DFT results

1. Bi3Ba6O2 (No. 139), neutral native oxygen interstitial, 33-atom cell, from the pure elements: MACE-MPA-0 (machine-learned potential) defect formation enthalpy ΔHf -2.36 eV
2. Cd4HgS2Se3 (P1), neutral Hg interstitial, 30-atom cell, from the pure elements: GGA-PBEsol defect formation enthalpy ΔHf 1.83 eV
3. MgRh4ZnGa2 (P4/mmm), neutral Rh-on-Zn antisite, 32-atom cell, from the pure elements: HSE06 hybrid DFT (remark: doubtful: it includes the strain energy of another functional's geometry) defect formation enthalpy ΔHf 1.88 eV
4. Al2FeB2 (No. 127), neutral aluminum vacancy, 40-atom cell, from the pure elements: r2SCAN meta-GGA (remark: doubtful: it includes the strain energy of another functional's geometry) defect formation enthalpy ΔHf 2.92 eV